## monoclinic Ni26Pt5AuSnGe30B (Pm), slab: large
r²SCAN results
remark: −0.82 eV on another face
ΔE_NH3* (r2SCAN): -1.31 eV

## rhombohedral NiCo3Sn6Te6 (R-3), (10-11) face, slab: large
r²SCAN results
ΔE_NH3* (r2SCAN): -0.84 eV

## trigonal Zr4In2GaN2 (P3m1), (0001) face, slab: large
r²SCAN results
ΔE_NH3* (r2SCAN): -0.74 eV

## orthorhombic Zr2MoBN2 (Cmcm), (0 1 0) face, slab: large
r²SCAN results
ΔE_NH3* (r2SCAN): -1.05 eV